Simulation summary

| Formula | Case | Method | Remark | Result |
|---|---|---|---|---|
| amorphous form of In₂O₃ | O atom (bonded to 4 In; 3.07 Å from the defect) at an O vacancy (charge 0; the missing O was bonded to 4 In; nearest metals In at 1.7 Å, In at 2.0 Å, In at 2.3 Å, In at 2.7 Å and In at 3.4 Å) | r²SCAN | such values missed their lab check; a learned potential made the glass | ¹⁷O quadrupole coupling C_Q (eQV_zz/h) 2.57 MHz; η (EFG) 0.04 |
| amorphous In-Ga oxide (In:Ga = 2:1) | O atom (bonded to 2 In and 1 Ga; 3.20 Å from the defect) at interstitial H (charge +1; as a hydroxyl; nearest metals In at 2.5 Å, In at 2.7 Å, In at 2.7 Å, In at 2.8 Å and In at 2.9 Å) | HSE06 on r2SCAN geometries | such values missed their lab check; a learned potential made the glass | ¹⁷O quadrupole coupling C_Q (eQV_zz/h) 4.64 MHz |
| amorphous InGaZnO_x (In/Ga/Zn molar ratio 2/1/3) | O atom (bonded to 3 In and 1 Zn; 3.14 Å from the defect) at an O vacancy (charge 0; the missing O was bonded to 3 In; nearest metals In at 1.9 Å, In at 2.0 Å, In at 2.6 Å, Ga at 2.7 Å and Ga at 3.2 Å) | LAK on r2SCAN geometries | such values missed their lab check; a learned potential made the glass | ¹⁷O quadrupole coupling C_Q (eQV_zz/h) 2.07 MHz |
| amorphous form of InGaZnO₄ | O atom (bonded to 2 In and 1 Ga; 3.07 Å from the defect) at an O vacancy with one H 3.4 Å away (charge -1; as H on metal; the missing O was bonded to 3 In and 1 Ga; the metals nearest to the vacant site are Ga at 1.5 Å, Zn at 1.9 Å, Ga at 2.2 Å, Zn at 3.2 Å and Ga at 3.3 Å) | HSE06 on r2SCAN geometries | such values missed their lab check; a learned potential made the glass; metals trap two of the electrons, and in HSE06 such forms are almost never as stable as charge +1 | ¹⁷O quadrupole coupling C_Q (eQV_zz/h) -5.64 MHz |
| a-In-Ga-O (cation ratio In:Ga = 1:5) | O atom (bonded to 1 In and 2 Ga at 1.84 to 2.15 Å), defect-free, melt-quenched sample 6 | r²SCAN | such values missed their lab check; a learned potential made the glass | ¹⁷O quadrupole coupling C_Q (eQV_zz/h) 5.74 MHz; η (EFG) 0.48 |
| a-Ga-Zn-O (cation ratio Ga:Zn = 1:2) | O atom (bonded to 2 Ga and 1 Zn; 3.09 Å from the defect) at interstitial H (charge +1; as a hydroxyl; nearest metals Ga at 2.5 Å, Zn at 2.5 Å, Zn at 2.8 Å, Ga at 3.0 Å and Zn at 3.3 Å) | r²SCAN | such values missed their lab check; a learned potential made the glass; includes a lasting rearrangement of the glass | ¹⁷O quadrupole coupling C_Q (eQV_zz/h) 5.87 MHz; η (EFG) 0.52 |
| amorphous InGaZnO_x (In/Ga/Zn molar ratio 5/1/6) | O atom (bonded to 1 In and 2 Zn; 3.55 Å from the defect) at an O vacancy (charge 0; the missing O was bonded to 2 In and 2 Zn; nearest metals In at 1.8 Å, In at 1.9 Å, Zn at 2.0 Å, Zn at 2.6 Å and Ga at 3.7 Å) | LAK on r2SCAN geometries | such values missed their lab check; a learned potential made the glass | ¹⁷O quadrupole coupling C_Q (eQV_zz/h) 2.43 MHz |
| amorphous InGaZnO_x (In/Ga/Zn molar ratio 1/4/1) | O atom (bonded to 3 Ga; 2.66 Å from the defect) at interstitial H (charge -1; as H on metal; nearest metals In at 1.8 Å, Ga at 2.2 Å, Ga at 2.5 Å, Ga at 2.7 Å and In at 2.8 Å) | HSE06 on r2SCAN geometries | such values missed their lab check; a learned potential made the glass; usually not the lowest form at this charge; includes a lasting rearrangement of the glass | ¹⁷O quadrupole coupling C_Q (eQV_zz/h) 5.21 MHz |